Computed values

According to RPBE//r2SCAN+rVV10, the reaction Ga* + F* + Zn(C2H5)2(g) → Ga(C2H5)* + ZnF(C2H5)(g) at a top Ga atom (originally bonded to 5 F) on amorphous form of GaF3 (surface area of 1.39 nm² per cell) (remark: not checked against measurements; one site of one small amorphous model) has an energy change on ligand uptake of -0.89 eV. According to HSE06, a niobium–yttrium defect pair (NbHf–YHf) in monoclinic HfO2 [P21/c, monoclinic] (spin-1/2 center with charge -1 and roughly C1 symmetry) has a net unpaired spin on all hafnium atoms combined of 0.04 electrons, a net unpaired spin on all niobium atoms combined of 0.77 electrons, a net unpaired spin on all oxygen atoms combined of 0.20 electrons and a net unpaired spin on all yttrium atoms combined of 0.00 electrons. According to r2SCAN ΔSCF on r2SCAN+rVV10 geometries, an O atom (bonded to H and C, and to Si of the surface) of intact adsorbed EtOH on bare Si(111), with adatoms and rest atoms (2×2) (coverage 0.65 per nm²) (remark: the real surface's full reconstruction is left out) has an O 1s core ionization energy (relative to the vacuum level of the surface with no adsorbate, calibrated using one experimental peak) of 539.57 eV. According to optB88-vdW//rev-vdW-DF2, the dissociation of adsorbed Rh(PF3) into adsorbed Rh and adsorbed PF3 on the Rh(111) surface at an initial phosphorus coverage of 6.0 atoms/nm² (in-plane cell area 1.01 nm²) (remark: the same calculation in rev-vdW-DF2 missed its lab check on clean surfaces' barriers; the barrier may be too high, as the path starts above the reactants' lowest state; the clean surface's value is doubtful) has a transition-state destabilisation relative to the clean surface, both energies referenced to the gas (positive = less stable) of -0.41 eV. According to r2SCAN+rVV10//rev-vdW-DF2, cleavage of adsorbed HI into coadsorbed H and I on an Mo(321) surface with a preexisting I coverage of 6.3 nm⁻² (in-plane cell area 1.11 nm²) (remark: not checked against measurements; an adsorbed state may be short-lived) has a reaction energy relative to isolated adsorbed species, without coadsorbate interactions of -2.04 eV. At the one-shot HSE06 on r2SCAN+rVV10 orbitals and geometries level, a free-standing (112) slab of tetragonal (P42/nmc) Hf0.5Zr0.5O2 with 8 cation layers (top and bottom each with 1 NH instead of O per 37 Å² cell, alternating atomic layers of Hf and Zr, (hkl) in the 3.6 × 3.6 × 5.2 Å setting) (remark: not checked against measurements; it may have no barrier to the lower form; sensitive to the arrangement of H; only metastable; the k-mesh can miss a band edge) shows an ionisation energy I (mean of top and bottom faces) of 6.65 eV, a depth of the conduction band minimum below the vacuum level, averaged over both faces of 1.34 eV and a calculated band gap (counting any surface states) of 5.31 eV. At the TASK level, H_i near the a-ZrO2/a-Al2O3 interface (depth of 0.3 Å in amorphous Al2O3 from interface 2, 1 O neighbor(s) in charge state +1, 2 Zr neighbor(s) in charge state -1) (remark: one site in one model; shallow levels aren't counted) shows an equilibrium charge state for EF = E_VBM of a-ZrO2 of 1 e and a thermodynamically stable charge state for EF at the a-ZrO2 CBM of -1 e. According to LAK ΔSCF on r2SCAN geometries, the metal atom (of those within 4 Å) whose 1s level changes most at interstitial H (charge +1) in non-crystalline In–Ga–Zn oxide with [In]:[Ga]:[Zn] = 2:1:1 (remark: not checked against measurements; a learned potential made the glass; without the cell's charged background, about 0.2 eV higher per unit of positive charge; some sites aren't minima in HSE06; some sites include a lasting rearrangement of the glass) has a site-averaged Zn 2p CLS (7 Zn sites, site BE minus mean Zn BE in the defect-free film) of 0.24 eV, a Zn 2p CLS (min. of 7 Zn sites, site BE minus average Zn BE in the defect-free film) of -0.05 eV and a Zn 2p core-level binding energy shift relative to the Zn average in the defect-free film (maximum over 7 sites where the atom is Zn) of 0.68 eV. According to RPBE//rev-vdW-DF2, the reaction Al(N(CH3)2)(Me-amd)* → Al(Me-amd)* + N(CH3)2* on Al-terminated NiAl(100) (Me-amd: N,N'-dimethylacetamidinate) has an activation energy from the adsorbed reactant of 0.78 eV. According to RPBE//r2SCAN+rVV10, the ligand transfer F* + GaCl3 → Cl* + GaFCl2, which hands Cl to a top La atom (originally bonded to 9 F) on LaF3(0001) surface (surface area of 1.33 nm² per cell) (remark: not checked against measurements) has an energy of the deepest well located, relative to the separated reactants of -0.46 eV and a ΔE (most strongly bound state found → separated products) of 0.85 eV. At the TASK level, C on O's site near the interface of amorphous HfO2 on amorphous InGaZn4O7 (0.2 Å into the amorphous HfO2 from interface 1) (remark: one site in one model; one charge is only metastable; includes a wider rearrangement of the stack; the same calculation in HSE06 missed its lab check) shows a (+4/+3) charge transition level above the VBM of amorphous InGaZn4O7 of 3.02 eV, a (+2/+1) charge transition level above the VBM of amorphous InGaZn4O7 of 2.27 eV, a (0/-1) charge transition level above the VBM of amorphous InGaZn4O7 of 3.14 eV and a (0/-2) charge transition level above the VBM of amorphous InGaZn4O7 of 2.35 eV. According to vdW-DF2, WF6(ads) on the clean (001) surface of tetragonal W2N isotypic with β-Mo2N (molecular adsorption, coverage 0.68 nm⁻²) (remark: partly dissociated, with a bond stretched by over 18%; the surface is metastable, as it has a lower form) has a shortest W–W adsorbate–surface bond of 2.67 angstrom. At the RPBE on r2SCAN geometries level, molybdenum on the tantalum site (MoTa) in N6Ta5 [P63/mcm, hexagonal] (lowest-energy inequivalent site) (remark: not checked against measurements) shows a dissolution energy of Mo with elemental bulk Mo and Ta as reference states of 1.28 eV. At the HSE06 level, an aluminum–carbon defect pair (AlSi–CSi) in low quartz (O2Si) (lowest-energy configuration for each charge state) (remark: the supercell may bias an open shell's anisotropy; not checked against measurements) shows a formation energy change ΔE_form of the defect in charge state 0 for a -1.5% hydrostatic change in cell volume of 1 meV, a formation energy change ΔE_form of the defect in charge state 0 for a +1.5% hydrostatic change in cell volume of 0 meV, a change in defect formation energy at -2% biaxial strain in the (001) plane for charge state 0 of 22 meV, a change in defect formation energy at +2% biaxial strain in the (001) plane for charge state 0 of -28 meV, a formation energy at -1% strain under [100] uniaxial stress relative to the unstrained crystal, charge state 0, energetically most favourable orientation of -28 meV and a formation energy at +1% strain under [100] uniaxial stress relative to the unstrained crystal, charge state 0, energetically most favourable orientation of -27 meV. According to r2SCAN+rVV10, a single Zn adatom on Cu(100) (remark: this method missed its lab check on metal adatoms) has an adatom adsorption energy, E_ads = E(slab+atom) − E(slab) − E(atom) of -1.720 eV. According to LAK on r2SCAN geometries, a Zn atom (neighbours O at 1.94, 1.94 and 2.03 Å; H at 1.62 Å; nearest metal Ga at 2.84 Å; 1.62 Å from the defect) at an O vacancy holding one H (charge -1; as H on metal; the missing O was bonded to 3 In; nearest metals In at 1.7 Å, In at 1.7 Å, In at 2.2 Å, Zn at 3.1 Å and Zn at 3.3 Å) in amorphous InGaZnO4 of low density (4.75 g/cm³) (remark: such values missed their lab check; a learned potential made the glass; it may ionize in a larger cell; metals trap two of the electrons, and in HSE06 such forms are almost never as stable as charge +1) has a ⁶⁷Zn C_Q of 18.7 MHz and a η (EFG) of 0.39. At the r²SCAN level, one carbon atom introduced into the amorphous W64B20N16 structure (single cell, highest saddle of the easiest percolating path, local environment W(1.95), W(1.97), W(2.04), W(2.48) Å, no ZPE) (remark: not checked against measurements; for H in metallic glasses such barriers are mostly above the measured ones; a learned potential made the glass) shows a permeation activation energy E_perm per atom, with bulk diamond as carbon reference of 2.32 eV. At the HSE06 level, near-interface V_O in a Hf0.5Zr0.5O2/SiO2/Si(001) heterostructure (2.2 Å into the amorphous SiO2 from interface 4, the lower (001) face of Si against SiO2, at a site bonded to 2 Si, Fermi level at the VBM of Si, against O2 molecules) (remark: one site in one model; a nearby site is lower; a lower state of another sort isn't counted; not checked against measurements) shows a formation energy of the +2 charge state of 6.19 eV. At the PBEsol on HSE06 geometries level, an iron–germanium defect pair (FeGa–GeGa) in β-Ga2O3 (charge +1, spin 5/2, on the Ga site with 4 O at a mean 1.84 Å and the Ga site with 6 O at a mean 2.00 Å, about C1 symmetry, nucleus: O with 2 Ga at 1.84 to 1.93 Å and 1 Fe at 1.95 Å, 1.95 Å from the atom with the most spin) shows a ¹⁷O A_iso of -13.0 MHz, an axial component of the ¹⁷O hyperfine tensor, (A∥ − A_iso)/2 of -1.97 MHz, a CQ(¹⁷O) of 4.24 MHz and a site spin magnetisation (Voronoi-cell integration) of 0.177 electrons. According to HSE06 on r2SCAN geometries, an O atom (of a hydroxyl; neighbours In at 2.15 Å (which has 5 O), In at 2.17 Å (5 O), In at 2.52 Å (6 O); H at 0.989 Å; 0.99 Å from the defect) at an O vacancy holding two H (charge +2; as one H on metal and a hydroxyl; the missing O was bonded to 4 In; nearest metals In at 2.0 Å, In at 2.3 Å, In at 2.4 Å, In at 2.9 Å and In at 4.0 Å) in amorphous-phase In2O3 (remark: such values missed their lab check; a learned potential made the glass; the sign means little, as η is near 1) has an oxygen-17 quadrupolar coupling C_Q of 4.75 MHz and a η (EFG) of 0.73. At the ωB97X-D3(BJ) level, the transition state of the gas-phase ligand exchange WO2Cl2 + BBr3 → WO2BrCl + BBr2Cl (singlet path, step 1 of 2) shows an abs(ν_imag) of 137 cm⁻¹ and a sum of Hirshfeld charges on the atoms of the first reactant of 0.00 e. At the r2SCAN on HSE06 geometries level, a silver–sulfur defect pair (AgZn–SO) in OZn (charge 0, spin 1/2, about C3v symmetry, nucleus: Zn with 4 O at 1.97 to 2.02 Å, 4.69 Å from the atom with the most spin) (remark: the isotropic part lacks core polarization) shows an isotropic part of the zinc-67 hyperfine coupling of 3.61 MHz and a ⁶⁷Zn anisotropic hyperfine constant b (A∥ = a + 2b) of 0.62 MHz. According to PBEsol at r2SCAN's lattice, a silicon–hydrogen defect pair (Si(B)–H(i)) in zinc-blende AsB (charge state 0, C_3v symmetry) has a H-Si bond distance at the defect in the 64-site cell with one k-point of 1.562 angstrom. At the r²SCAN level, carbon on the silicon site next to vanadium on the silicon site in 4H-CSi [P63mc, hexagonal] (4H polytype, charge 0, C1 symmetry, local vibrational mode: the 5th highest of 6, mostly of atoms other than the defect's C, in a phonon gap) (remark: its lab check passed, but had no case like this) shows a ν_harm of 680 cm⁻¹, a harmonic LVM frequency (defect carbon as ¹³C instead of ¹²C) of 679 cm⁻¹ and a harmonic frequency with one ¹²C atom 1.69 Å from the defect's C replaced by ¹³C of 667 cm⁻¹.